Simulation summary

When holes in AgGe2As3 (Cc, #9) is calculated with r2SCAN + spin-orbit coupling (remark: The undoped crystal's own electrons and holes change the coefficient by 10 μV/K or more up to 10²⁰ per cm³ at 300 K, up to 10²⁰ at 600 K and up to 10²¹ at 900 K, and the second set's often at heavier doping and lower temperature too. Those values, of which some even have their sign reversed, hang on the overlap, and on giving electrons and holes the same relaxation time. r2SCAN can close a real gap. HSE06 gives these bands no gap), the absolute Seebeck coefficient S(T = 300 K) at doping level N = 1e+18 cm⁻³ is 17 uV/K, the absolute Seebeck coefficient S(T = 300 K) at doping level N = 1e+19 cm⁻³ is 18 uV/K, the absolute Seebeck coefficient S(T = 300 K) at doping level N = 1e+20 cm⁻³ is 24 uV/K and the absolute Seebeck coefficient S(T = 300 K) at doping level N = 1e+21 cm⁻³ is 20 uV/K.
We ran HSE06 + spin-orbit coupling on holes in Cs2GeSe4 (C2/m) and found that its absolute Seebeck coefficient S(T = 300 K) at doping level N = 1e+18 cm⁻³ is 549 uV/K, its absolute Seebeck coefficient S(T = 300 K) at doping level N = 1e+19 cm⁻³ is 353 uV/K, its absolute Seebeck coefficient S(T = 300 K) at doping level N = 1e+20 cm⁻³ is 169 uV/K and its absolute Seebeck coefficient S(T = 300 K) at doping level N = 1e+21 cm⁻³ is 25 uV/K.